Calculations on rearranged, initially bare β-Si₃N₄(0001) with 0.7 N/nm² each replaced by 3 F (1.50 nm² supercell) with RPBE//r2SCAN+rVV10 (remark: a rebuilt layer, which a real surface needn't reach) yield a ΔE_vac vs. the unmodified surface (referenced to the potential deep in the slab) of 0.27 eV.
With rev-vdW-DF2//r2SCAN+rVV10, we obtain for initially bare Si(111), with adatoms and rest atoms (2×2), after adsorbing 10.4 H per nm² (1.53 nm² cell) (remark: a rebuilt layer, which a real surface needn't reach; r2SCAN+rVV10 missed its lab check on level shifts) a ΔE_vac vs. the unmodified surface (referenced to the potential deep in the slab) of -0.19 eV.
With RPBE//r2SCAN+rVV10, we obtain for initially clean rutile TiO₂(110) with 0.9 adsorbed HBr molecules per nm² (1.15 nm² supercell) (remark: sensitive to the slab's thickness) a ΔE_vac vs. the unmodified surface (referenced to the potential deep in the slab) of 0.16 eV.
With rev-vdW-DF2//r2SCAN+rVV10, we obtain for monoclinic ZrO₂ with 3.0 S-for-O substitutions per nm² on its originally clean (-111) facet (1.33 nm² supercell) a ΔE_vac vs. the unmodified surface (referenced to the potential deep in the slab) of 0.84 eV.
Calculations on rearranged F-containing amorphous Al₂O₃ after replacement of 5.4 O/nm² with 2 F each (1.11 nm² supercell) with RPBE//r2SCAN+rVV10 (remark: a rebuilt layer, which a real surface needn't reach; one patch of a glass that a learned potential made) yield a ΔE_vac vs. the unmodified surface (referenced to the potential deep in the slab) of -0.20 eV.
With r2SCAN+rVV10, we obtain for rutile SnO₂(110) pre-fluorinated to 4.7 terminal and 4.7 bridging F per nm², with 4.7 HF per nm² subsequently adsorbed (1.29 nm² supercell) (remark: a rebuilt layer, which a real surface needn't reach; sensitive to the slab's thickness) a ΔE_vac vs. the unmodified surface (referenced to the potential deep in the slab) of -0.32 eV.
With RPBE//r2SCAN+rVV10, we obtain for F adsorbed on clean AlN(10-10), coverage 4.3 nm⁻² (0.93 nm² supercell) (remark: a rebuilt layer, which a real surface needn't reach) a ΔE_vac vs. the unmodified surface (referenced to the potential deep in the slab) of 1.74 eV.
With rev-vdW-DF2//r2SCAN+rVV10, we obtain for fluorinated bixbyite In₂O₃(111), 3.4 bridging F nm⁻², after 3.4 O nm⁻² were each replaced by 2 F (1.78 nm² supercell) (remark: a rebuilt layer, which a real surface needn't reach) a ΔE_vac vs. the unmodified surface (referenced to the potential deep in the slab) of 0.30 eV.